Computed values

In₂O₃ (cubic, Ia-3) with a substitutional Ti content of 4.8×10²⁰/cm³ (1.56% of In lattice sites), periodic neutral doping, 6 O neighbour shell, cell fixed at the r2SCAN lattice of the undoped host, site symmetry 2; r2SCAN (remark: not checked against measurements; another form is close in energy, and other methods may prefer it); ratio of linear lattice strain to dopant concentration, ε/N: -0.82 Å3; calculated shift in band-gap energy when only the dopants' lattice strain is included: 0.007 eV